Calculated properties

formula  case  theory  remark  net Mo gain per ALD cycle at a substrate temperature of 400 °C [atoms/nm²]  net Si gain per ALD cycle at a substrate temperature of 400 °C [atoms/nm²]
thermal ALD of MoSi2 on Mo/Si-terminated tetragonal MoSi2(110) from Mo(N(CH3)2)4, then SiCl4, then H2  doses: 10 Pa for 2 s then 100 Pa for 10 s then 100 Pa for 10 s, with 5 s purges  a mean-field microkinetic model on rev-vdW-DF2 (worse than guessing on published processes)  this model missed its lab check; growth from the precursor alone may be false; the model has no sink for the precursor's carbon, so any that stays limits growth; unlimited, CVD-like growth from an endless supply of gas, off the film's composition, with solid C favoured; the precursor alone deposits more if its residues can form a compound  100  1.7